With r²SCAN ΔSCF on r²SCAN+rVV10 geometries, we obtain for a surface Ir atom (bonded to O and 9 Ir, and to C of the adsorbate; 1.1 Å below the adsorbate-free surface's top heavy atom) beside intact adsorbed Co(CO)3(NO) on (2×2)-O_fcc/Ir(111) at θ_O = 0.25 (adsorption density 0.98 nm⁻²) (remark: its lab check passed, but had no case like this; partly dissociated, with a bond stretched by over 18%; at best metastable, as a reacted form is lower) a binding energy of the Ir 4f7/2 photoemission line (zero at the Fermi level, calibrated using one measured line) of 60.82 eV, an Ir 4f7/2 BE shift from the substrate signal of 0.01 eV, an initial-state component of the Ir 4f7/2 binding energy shift with respect to the substrate line of -0.12 eV and a core-hole screening contribution to the Ir 4f7/2 BE shift relative to the substrate signal of 0.13 eV.